DFT results

DD-PBE0 on HSE06 geometries gives Sc on Mg's site next to Ti on Mg's site in MgO (space group Fm-3m) (charge +1, spin 1, about C2v symmetry, nucleus: Ti with 6 O at 2.13 to 2.16 Å, part of the defect and with the most spin) (remark: transition-metal guests' couplings missed their lab check; much of the isotropic part may be the PAW potential's error; the orbital term is left out, and may be large) a ⁴⁷Ti isotropic hyperfine coupling constant of 38.0 MHz.
HSE06 hybrid DFT gives C on Si's site next to Ti on Si's site in β-Si3N4 (space group P63/m) (charge +1, spin 1/2, about C1 symmetry, nucleus: Ti with 4 N at 1.85 to 1.97 Å, part of the defect, 3.33 Å from the atom with the most spin) (remark: transition-metal guests' couplings missed their lab check) a ⁴⁷Ti isotropic hyperfine coupling constant of 0.66 MHz and a ⁴⁷Ti anisotropic hyperfine coupling b (A∥ = a + 2b) of 0.09 MHz.
HSE06 hybrid DFT gives Ir on Ti's site in rutile TiO2 (space group P42/mnm) (charge +2, spin 3/2, about D2h symmetry, nucleus: Ti with 6 O at 1.93 to 2.06 Å, 3.63 Å from the atom with the most spin, mean of 4 alike) (remark: hardly checked against measurements for such a metal) a ⁴⁷Ti isotropic hyperfine coupling constant of -0.60 MHz and a ⁴⁷Ti anisotropic hyperfine coupling b (A∥ = a + 2b) of -0.15 MHz.